Simulation summary

compound, symmetry, case, method, remark, result, measured
WSi2C3, Imm2, +1.5% uniaxial strain along [001], vdW-DF2, without LO-TO splitting, highest-frequency Γ mode without LO–TO splitting 703 1/cm, -
I₂Br, C2, "uniaxial strain ∥ [010]: +3%, transverse dimensions constant", r2SCAN+D3(BJ), -, average nearest-neighbor distance ⟨dNN⟩ 2.762 Å; shortest center-to-vertex distance in the Br coordination polyhedron 2.718 Å; longest Br–X distance (X = first-shell neighbor) 2.766 Å, -
Pb₃CdSe₂Te₂, R3m, -, DFT (r2SCAN), -, E_form -0.6 eV/atom, -
Cd₃BeS₂Te₂, R3m, -, hybrid DFT (HSE06), -, computed E_gap 0.9 eV, -
LiNbO2, P63/mmc, +2% biaxial strain in the (10-10) plane, PET-OMat-S+D3(BJ) (machine-learned potential), -, strain energy 7.967 meV atom⁻¹; mean in-plane normal stress in the tension-positive convention 6.271 GPa, -
NbW4Mo, C2/m, at 4 GPa, DFT (r2SCAN), -, mean density of states in a window of roughly ±0.2 eV centred on EF 0.373 states/eV per atom, -
CsRbLiInH6, P3m1, -, DD-r2SCANH, -, computed E_gap 3.9 eV, -
CoNi₂RhAl₄, Pmmm, -, DFT (PBEsol), -, B0 187 GPa, -
SrNiGe, P4/nmm, -, DFT (PBEsol), -, mean density of states in a window of roughly ±0.2 eV centred on EF 0.791 states/eV per atom; Voigt–Reuss–Hill shear modulus 22.46 GPa; E_Hill 55.78 GPa; c11 117.5 GPa; c12 18.90 GPa; c13 29.39 GPa, -
Sr4Pd3PtAs4, C2, -, rSCAN, doubtful: it includes the strain energy of another functional's geometry, ΔE_mix vs. I41md SrPtAs and I41md SrPdAs -1.666 meV atom⁻¹, -
CV₂, P3̄m1, uniaxial [112̄0] strain of +2.4%, DFT (r2SCAN), -, lattice parameter a 2.869 Å; unit-cell parameter c 4.476 Å; D_calc 5.858 g/cm³; average nearest-neighbor distance ⟨dNN⟩ 1.986 Å; shortest center-to-vertex distance in the V coordination polyhedron 1.986 Å; longest V–X distance (X = first-shell neighbor) 2.040 Å, "unstrained CV2 (Mo2C type, P-3m1): density 5.75 g/cm³ (x-ray); unstrained CV2 (Mo2C type, pseudohexagonal, P-3m1): a = 2.906, c = 4.597 Å"
Al₃GaC₂O₂, Fmm2, uniaxial [010] strain of -1.6%, DFT (r2SCAN), -, longest Ga–X distance (X = first-shell neighbor) 1.904 Å; average lateral strain 0.464 %, -
MgAu2F8, C2/m, -4.5% biaxial strain in the (001) plane, rVV10, without LO-TO splitting, highest-frequency Γ mode without LO–TO splitting 636 1/cm, -
Zr₂PtCuAl₄, Amm2, -, DFT (r2SCAN), -, "D_calc 6.840 g/cm³; average nearest-neighbor distance ⟨dNN⟩ 2.580 Å; lattice parameter a 6.535 Å; unit cell dimension b 4.138 Å; unit-cell parameter c 9.857 Å; ⟨dNN⟩ (Zr site, 13-fold coordination) 3.035 Å", -
zircon-type HfSiO₄, -, "(001) biaxial strain, ε = -1.5%", DFT (r2SCAN), -, lattice parameter a 6.483 Å; unit-cell parameter c 6.031 Å; D_calc 7.089 g/cm³; average nearest-neighbor distance ⟨dNN⟩ 1.695 Å; shortest center-to-vertex distance in the Hf coordination polyhedron 2.082 Å; longest Hf–X distance (X = first-shell neighbor) 2.279 Å, "unstrained HfSiO4 (hafnon, zircon type, I41/amd): density 7 g/cm³; unstrained HfSiO4 (zircon type (hafnon), I41/amd): a = 6.573 Å (synthetic)"
BaSrMg₃O₅, Imm2, -, rigid-ion Morse (force field), -, Debye temperature (elastic) 400.5 K, -
LuZn3InO6, R3m, -, hybrid DFT (HSE06), -, computed E_gap 2.7 eV, -
BeO, Pm3̄n, -, DFT (r2SCAN), -, ν (Hill average) 0.269; polycrystalline P-wave velocity 11.09 km/s; aggregate shear-wave velocity VS 6.235 km/s; Debye temperature (elastic) 1017 K, "BeO (P63mc): transverse speed of sound 7.03 km/s (ceramic, sample density 2.84 g/cm3, not fully dense), Debye temperature 1173 K; BeO (bromellite, P63mc): longitudinal speed of sound 12.05 km/s (polycrystal, 298 K, ultrasonic interferometry); BeO (hexagonal, P63mc): Poisson's ratio 0.26 (ceramic, 99.5% pure)"
HfZrVN2, R3m, -, DFT (PBEsol), -, mean density of states in a window of roughly ±0.2 eV centred on EF 0.458 states/eV per atom; Voigt–Reuss–Hill shear modulus 129.6 GPa; E_Hill 327.2 GPa; c11 424.5 GPa; c12 110.6 GPa; c13 147.2 GPa, -
CdHgZn₄Se₂Te₄, P2, -, DFT (PBEsol), -, mean density of states in a window of roughly ±0.4 eV centred on EF 0.052 states/eV per atom; highest Gamma-point phonon wavenumber of the calculated cell 203.6 1/cm, -
LaMn₂AlGaGe, P4mm, -, PBEsol+DMFT, -, computed E_gap 0.0 eV, -
Sc₃In₃GaN₇, R3m, "(0001) biaxial strain, ε = -1%", DFT (r2SCAN), -, volume per atom 11 Å³ per atom, -
B3 AlSb, -, "(110) biaxial strain, ε = +0.75%", DD-PBE0, -, computed E_gap 1.6 eV, "unstrained AlSb (sphalerite, F-43m): band gap 1.6 eV (298 K)"
ZrCrAu8, P4/m, on the lattice of ZrTiAu8, WC, -, computed E_gap 0.0 eV, -
MoSi₅C₆, P3m1, -, hybrid DFT (HSE06), -, lowest ω_opt(Γ) (< 0 if imaginary) 100.1 1/cm, -
Ti₅VC₃, P31m, -, DFT (r2SCAN), -, mean density of states in a window of roughly ±0.2 eV centred on EF 0.955 states/eV per atom, -
CaSnS₂, P4/mmm, -, vdW-DF3-opt2, -, lowest ω_opt(Γ) (< 0 if imaginary) 60.41 1/cm, -
LaAg₃Si, I4mm, -, PET-OMat-S (machine-learned potential), -, B0 75 GPa, -
Ti₃Cu₃SiGe₂, P6̄2m, -, DFT (PBEsol), -, volume per atom 14 Å³ per atom, -
TaV2SiC4, P3m1, -2% biaxial strain in the (10-10) plane, HISS, -, mean density of states in a window of roughly ±0.2 eV centred on EF 0.370 states/eV per atom; strain energy 12.27 meV atom⁻¹; mean in-plane normal stress in the tension-positive convention -8.546 GPa, -
CaRhF6, R-3, -, hybrid DFT (HSE06), doubtful: it relaxed to a cell whose proportions differ from the given one's by over 8%, E_form -2.6 eV/atom, -
ZrSnNi₄, F4̄3m, 2.5 GPa, DFT (PBEsol), -, mean density of states in a window of roughly ±0.2 eV centred on EF 0.936 states/eV per atom, -